Computed values

Ir₂RhCo₄Ni (No. 123) by r2SCAN (remark: doubtful; without LO-TO splitting) => ω_max(Γ) 255 cm⁻¹
Hf₇AlC₂N₂ (No. 25) by MACE-MPA-0 (machine-learned potential) (remark: without LO-TO splitting) => ω_max(Γ) 562 cm⁻¹
Ta₂W₃Co₄ (No. 164) by PBEsol (remark: without LO-TO splitting) => ω_max(Γ) 202 cm⁻¹
ZnPo (No. 186) by GAM (remark: without LO-TO splitting) => ω_max(Γ) 138 cm⁻¹
LiReO₄ (No. 110) by MACE-MPA-0+D3(BJ) (machine-learned potential) (remark: without LO-TO splitting) => ω_max(Γ) 996 cm⁻¹
Sc4NiPt2Co (R-3m) by PET-OMat-S (machine-learned potential) (remark: without LO-TO splitting) => ω_max(Γ) 256 cm⁻¹
Rh₃PtAl₄ (No. 166) by PET-OMat-S (machine-learned potential) (remark: without LO-TO splitting) => ω_max(Γ) 310 cm⁻¹
YbAu₂ (No. 227) by PBEsol (remark: without LO-TO splitting) => ω_max(Γ) 217 cm⁻¹
C₆H₁₆Al₂Cl₄N₂ (No. 2), pressurized to 1 GPa by rVV10 (remark: without LO-TO splitting) => ω_max(Γ) 3057 cm⁻¹
Al₄NP₂As (No. 6) by GFN1-xTB (tight binding) (remark: without LO-TO splitting) => ω_max(Γ) 458 cm⁻¹
Cd₂Zn₃Se₃Te₂ (No. 160) by Stillinger-Weber (force field) (remark: without LO-TO splitting) => ω_max(Γ) 310 cm⁻¹
TaFeGa₅ (No. 123) by PET-OMat-S (machine-learned potential) (remark: without LO-TO splitting) => ω_max(Γ) 292 cm⁻¹
Ni4BiSn2Sb (I4/mmm) by PET-OMat-S (machine-learned potential) (remark: without LO-TO splitting) => ω_max(Γ) 203 cm⁻¹
Au₂Ag₃ (No. 10) by EAM (force field) (remark: without LO-TO splitting) => ω_max(Γ) 166 cm⁻¹
GeSi₅ (No. 164), +2% axial strain in the [0001] direction by r2SCAN (remark: without LO-TO splitting) => ω_max(Γ) 506 cm⁻¹
Al₆P₄SbAs (No. 21) by PBEsol (remark: without LO-TO splitting) => ω_max(Γ) 423 cm⁻¹
AgCd₂GaTe₄ (No. 6) by PBEsol (remark: without LO-TO splitting) => ω_max(Γ) 207 cm⁻¹
CrAg3Te4 (P-43m) by MACE-MPA-0 (machine-learned potential) (remark: without LO-TO splitting) => ω_max(Γ) 240 cm⁻¹
Ge₂Mg₂S₃Te (No. 8) by PET-MAD-S 1.6 (machine-learned potential) (remark: without LO-TO splitting) => ω_max(Γ) 303 cm⁻¹
C₁₇H₁₀FN₃O₂ (No. 2), pressurized to 3 GPa by PET-OMat-S+D3(BJ) (machine-learned potential) (remark: without LO-TO splitting) => ω_max(Γ) 3260 cm⁻¹
CuGaBr₄ (No. 82) by PBEsol (remark: without LO-TO splitting) => ω_max(Γ) 267 cm⁻¹
C₄Br₆ (No. 12) by rVV10 (remark: without LO-TO splitting) => ω_max(Γ) 2201 cm⁻¹
Zr2NiSi3 (P63/mmc) by HSE06 (remark: without LO-TO splitting) => ω_max(Γ) 427 cm⁻¹
Hg₃S₂Se (No. 186) by PET-OMat-S (machine-learned potential) (remark: without LO-TO splitting) => ω_max(Γ) 251 cm⁻¹